Calculated properties

* InGaZnO4 [P2/m], fluorine substituting for oxygen paired with magnesium substituting for zinc, Ga and Zn ordered in rows, charge +1, on the O site with 1 Zn at 1.98 Å and 3 In at 2.15 to 2.17 Å, atom: O with 2 Ga at 1.89 Å, 1 Mg at 1.95 Å and 1 Zn at 2.40 Å, 2.0 Å from the defect: HSE06 ΔSCF on r2SCAN geometries (remark: such values missed their lab check) core-level O 1s binding-energy shift (relative to the same site in the perfect crystal) 0.24 eV, core-level O 1s binding-energy shift (relative to the mean over O's sites in the perfect crystal) 0.51 eV